With HSE06 on r2SCAN geometries, we obtain for an O atom (bonded to 1 In, 1 Ga and 1 Zn; 2.70 Å from the defect) at interstitial H (charge -1; as H on metal; nearest metals Zn at 1.8 Å, In at 1.9 Å, In at 2.8 Å, Ga at 2.8 Å and In at 3.1 Å) in reduced-density amorphous InGaZnO₄ (ρ = 5.24 g cm⁻³) (remark: such values missed their lab check; a learned potential made the glass; usually not the lowest form at this charge; the sign means little, as η is near 1) a quadrupole coupling C_Q of ¹⁷O of 4.77 MHz.